crystal, space group, case, method, remark, result
"α-cristobalite SiO₂(101), 4.9 Si-H nm⁻²", -, "O atom (bonded to O and Si of the surface) of adsorbed atomic O, coverage 0.61 per nm²", r2SCAN+rVV10, "at best metastable, as a reacted form is lower; a bond of the surface opens", O–O bond length to the surface 1.49 Å; d(O–Si_surf) 1.67 Å; height relative to the topmost heavy atom of the surface before adsorption 0.1 Å
β-Si₃N₄(0001) functionalized with 6.0 NH₂ and 6.0 NH per square nanometer, -, "reaction Si-N-H* + BCl3 → Si-N-BCl2* + HCl (next cycle's ligand exchange; following N-H* + SiCl4 → N-SiCl3* + HCl and then N-SiCl3* + NH3 → N-SiCl2(NH2)* + HCl and then N-SiCl2(NH2)* + NH3 → N-SiCl(NH2)2* + HCl and then N-SiCl(NH2)2* + NH3 → N-Si(NH2)3* + HCl; the grafted Si is bonded to one NH of the surface), 1.50 nm² cell", transition-state theory on HSE06-D3(BJ)//r2SCAN+rVV10, r2SCAN+rVV10 missed its lab check on barriers; the products lie above the transition state, common logarithm of the rate coefficient in s⁻¹ for reaction from the adsorbed state at T = 100 °C -0.5; common logarithm of the rate coefficient in s⁻¹ for reaction from the adsorbed state at T = 200 °C 2.4; common logarithm of the rate coefficient in s⁻¹ for reaction from the adsorbed state at T = 300 °C 4.3; common logarithm of the rate coefficient in s⁻¹ for reaction from the adsorbed state at T = 400 °C 5.6
amorphous HfO2 with 6.7 OH per nm², -, "surface Hf atom (bonded to 6 O, and to O of the adsorbate; 3.3 Å below the adsorbate-free surface's top heavy atom) beside intact adsorbed Co(CO)3(NO), coverage 0.84 per nm²", HSE06 ΔSCF on r2SCAN+rVV10 geometries, "its lab check passed, but had no case like this; one small patch, and a learned potential made the glass; its calibration, in a metal, may not carry over; less sure, as electrons probably drifted into a level that the hole pulls down; less sure for a transition metal in a compound", BE(Hf 4f7/2) relative to E_vac of the surface prior to adsorption (single-line experimental calibration) 20.83 eV
In-Zn-O in the amorphous phase (In:Zn at. ratio 1:1), -, "In atom (neighbours O at 2.09, 2.10, 2.15, 2.15 and 2.20 Å; nearest metal Zn at 2.99 Å; 2.35 Å from the defect) at an O vacancy (charge +2; the missing O was bonded to 4 In; nearest metals In at 2.2 Å, In at 2.3 Å, In at 2.4 Å, In at 2.8 Å and Zn at 3.2 Å)", DFT-r2SCAN, "not checked against measurements; a learned potential made the glass; without the cell's charged background, about 0.2 eV higher per unit of positive charge; with the core hole its sign may differ", initial-state In 1s core-level binding energy shift relative to the In average in the defect-free film 0.32 eV; defect-induced initial-state shift in the In 1s binding energy of the same atom 0.63 eV
zinc-blende gallium arsenide, No. 216, "selenium dopant on an arsenic site neighboring a gallium monovacancy, charge 0, spin 1, about Cs symmetry, nucleus: As with 4 Ga at 2.45 to 2.47 Å, 4.08 Å from the atom with the most spin, mean of 2 alike", r2SCAN on HSE06 geometries, the ground state is unsure; the isotropic part lacks core polarization; in a test radical the isotropic part was over 25% off the all-electron value, "⁷⁵As isotropic hyperfine coupling constant a_iso 11.1 MHz; b(⁷⁵As) (anisotropic hf term, A∥ = a + 2b) 9.34 MHz"
gas-phase oxidative addition of H₂S to RhH(CO)₃ to form RhH₂(SH)(CO)₃, -, -, transition-state theory with Eckart tunneling on ωB97M-V//ωB97X-D3(BJ), this method missed its lab check on rates; may be far slower at low pressure, "log10 rate constant (cm3 molecule-1 s-1, 100 °C, high-P limit) -18.9; log10 rate constant (cm3 molecule-1 s-1, 200 °C, high-P limit) -17.8; log10 rate constant (cm3 molecule-1 s-1, 300 °C, high-P limit) -17.0; log10 rate constant (cm3 molecule-1 s-1, 400 °C, high-P limit) -16.4"
Sn on Ga's site near the interface of amorphous HfO2 on amorphous InGaZnO4, -, 2.4 Å into the amorphous InGaZnO4 from interface 2, DFT-HSE06, one site in one model; shallow levels aren't counted, thermodynamically stable charge state for all Fermi levels in the gap of amorphous InGaZnO₄ 1 e
lone fluorine adatom on a hexagonal BN monolayer, -, -, HSE06//r2SCAN+rVV10, the same calculation in r2SCAN+rVV10 missed its lab check on barriers, activation energy for adatom hopping along the easiest direction 0.416 eV
"single O adatom on bare CoSi2(111), ending in a Si-Co-Si trilayer", -, -, r2SCAN+rVV10, not checked against measurements, atomic adsorption energy with respect to the isolated atom (negative means binding) -5.534 eV
wet-etch step cleaving the Si-H bond of Si(GeH₃)₃-H (SiGe cluster model) with HF₂⁻ and NH₄⁺ in water, -, "3 further explicit waters, etchant at 1 mol/L, its parts already together, associative path", ωB97M-V/SMD//B3LYP-D4, "this method missed its lab check; no saddle was found, so a constrained structure stands in for it", ΔG at 25 °C from the separated reactants to the first transition state (Si–F bond formation with hydrogen transfer) 73.8 kJ mol⁻¹
4H-silicon carbide, No. 186, "boron dopant on a carbon site neighboring a germanium dopant on a silicon site, 4H polytype, charge 0, spin 1/2, on the hexagonal site of Si and the quasi-cubic site of C, about C1 symmetry", r2SCAN on HSE06 geometries, -, spin population summed over all B atoms 0.28 electrons; spin population summed over all C atoms 0.55 electrons; spin population summed over all Ge atoms 0.06 electrons; spin population summed over all Si atoms 0.11 electrons
zinc-blende GaP, F-43m, "interstitial Ru, in the lowest form on its migration path", DFT-r2SCAN, not checked against measurements, V_rel (q = 0) 8.8 Å3
tetragonal titanium aluminide, No. 123, "L10 structure, in biaxial tension in (110), equal strains in the plane, free along its normal", RPBE, past the first instability in r2SCAN, in-plane Cauchy stress (σ1 + σ2)/2 under 18% biaxial strain 19.5 GPa; in-plane Cauchy stress (σ1 + σ2)/2 under 20% biaxial strain 19.8 GPa; in-plane Cauchy stress (σ1 + σ2)/2 under 22% biaxial strain 19.9 GPa; in-plane Cauchy stress (σ1 + σ2)/2 under 24% biaxial strain 19.8 GPa; in-plane Cauchy stress (σ1 + σ2)/2 under 26% biaxial strain 19.5 GPa
F at the (20-21)[1-210] symmetric tilt grain boundary in hcp Ru, -, "most stable site, one solute atom per 0.72 nm²", DFT-r2SCAN, -, d_min(F-Ru) at the F solute 2.12 Å; Bader charge of the fluorine solute -0.70 e; fluorine solute atomic volume from Voronoi analysis 14.1 Å3
tetragonal rutile tin dioxide, -, "nickel at an interstitial site, charge +2, 2 unpaired electrons, no free-carrier scattering, averaged over directions", PBEsol (partly with r2SCAN force constants) + T-matrix and Boltzmann transport, the same calculation in r2SCAN missed its lab check on dopants that give free carriers; the defect's scattering is probably a little low; leaves out scattering by the defect's spin or reorientation, "threshold defect concentration (10% decrease in lattice thermal conductivity κ_lat, 300 K) 2.4e+19 per cm³; threshold defect concentration (50% decrease in lattice thermal conductivity κ_lat, 300 K) 3.5e+20 per cm³"
gaseous W(C2H4)(CO)5, -, name: pentacarbonyl(ethylene)tungsten, ωB97M-V//ωB97X-D3(BJ), -, proportion of C 2p character in the extra electron's orbital at the fragmented anion geometry 49 %; proportion of O 2p character in the extra electron's orbital at the fragmented anion geometry 19 %; proportion of W 5d character in the extra electron's orbital at the fragmented anion geometry 18 %; excess-electron orbital weight outside the occupied shells of the isolated atoms (dissociated anion) 7 %; rms radius of the added electron's orbital after fragmentation of the anion 2.3 Å
"Tb:HfO₂ in the antipolar Pbca phase, 18.8 cation% Tb, with compensating V_O on 4.69% of O sites", -, "stress-free, one quasi-random Hf26Tb6O61 cell", r2SCAN+rVV10, not checked against measurements; the polar phase is strongly distorted; a more distorted form of the stress-free antipolar phase is lower, ΔE relative to the polar Pca2_1 phase 33.6 meV per formula unit
monoclinic IGZO, No. 10, "rhodium dopant on a gallium site, Ga and Zn ordered in rows, charge -1, spin 1/2, about Cs symmetry, nucleus: In with 6 O at 2.15 to 2.23 Å, 3.63 Å from the atom with the most spin, mean of 2 alike", DFT-HSE06, the isotropic part lacks core polarization, ¹¹⁵In isotropic hyperfine constant -4.92 MHz; anisotropic ¹¹⁵In hyperfine interaction constant b (A∥ = a + 2b) 0.29 MHz
amorphous In-Zn oxide (In:Zn = 5:1), -, "In atom (neighbours O at 2.07, 2.11, 2.12, 2.12 and 2.17 Å; nearest metal In at 3.17 Å; 1.98 Å from the defect) at an O vacancy (charge +2; the missing O was bonded to 4 In; nearest metals In at 2.0 Å, In at 2.5 Å, In at 2.9 Å, In at 3.0 Å and Zn at 3.2 Å)", HSE06 on r2SCAN geometries, "such values missed their lab check, which had only other elements; a learned potential made the glass; includes a lasting rearrangement of the glass", ¹¹⁵In nuclear quadrupole coupling constant (C_Q) 216 MHz; asymmetry parameter η of the electric field gradient tensor 0.45
In-Zn-O in the amorphous phase (In:Zn at. ratio 1:3), -, "Zn atom (bonded to 4 O at 1.89 to 2.00 Å), defect-free, quenched sample 5", DFT-r2SCAN, such values missed their lab check; a learned potential made the glass, C_Q(⁶⁷Zn) -21.8 MHz; asymmetry parameter η of the electric field gradient tensor 0.40
gaseous BH(iPr)2, -, name: diisopropylborane, ωB97M-V without VV10//ωB97X-D3(BJ), not checked against measurements, mean static electronic polarisability 13.6 Å3
the reaction CH3N(CH2)CH2CH2N(CH3)CH3* → CH3N(CH)CH2CH2N(CH3)CH3* + H* on Al-terminated Ni2Al3(10-11), -, -, harmonic transition-state theory on r2SCAN+rVV10//rev-vdW-DF2, "the same calculation in rev-vdW-DF2 missed its lab check on barriers; the barrier may be too low, as DFT didn't follow the whole path", "log10(kf/s⁻¹) at 200 °C 1.5; log10(kf/s⁻¹) at 300 °C 3.8; log10(kf/s⁻¹) at 400 °C 5.4; log₁₀(k_−1/s⁻¹), reverse step, per site with θ = 1 for each reacting adsorbate, T = 300 °C 3.7"
amorphous indium gallium zinc oxide with an atomic ratio of In:Ga:Zn = 1:3:6, -, "O atom (bonded to 1 Ga and 3 Zn; 3.33 Å from the defect) at interstitial H (charge -1; as a hydroxyl; nearest metals Ga at 2.5 Å, Zn at 2.7 Å, Ga at 2.8 Å, Zn at 2.9 Å and In at 2.9 Å)", HSE06 on r2SCAN geometries, "such values missed their lab check; a learned potential made the glass; metals trap two of the electrons, and in HSE06 such forms are almost never as stable as charge +1; includes a lasting rearrangement of the glass", ¹⁷O quadrupole coupling C_Q (eQV_zz/h) 2.31 MHz
the reaction Hf(MeCp)* + H* → Hf* + MeCpH* on Si-terminated HfSi(210) (axes b < c < a), -, MeCpH: 1-methylcyclopentadiene, optB88-vdW//rev-vdW-DF2, this method puts whole depositions too far uphill, reaction energy with each species adsorbed separately 2.11 eV